{"compound": "Cu", "space_group": "Fm-3m", "system": "In_Cu–Pd_Cu defect pair, cell with 108 lattice sites, actual separation 4.41 Å, nominal site separation 4.37 Å, 2 mutual host neighbours", "method": "r²SCAN", "V_rel(pair) − ΣV_rel(isolated defects) [Å3]": 0.1, "maximum displacement d_max of the host atoms [Å]": 0.09, "Bader charge on In [e]": 0.43, "shortest indium-copper distance [Å]": 2.60, "off-centre shift of indium relative to its lattice site [Å]": 0.01, "Bader charge on Pd [e]": -0.41}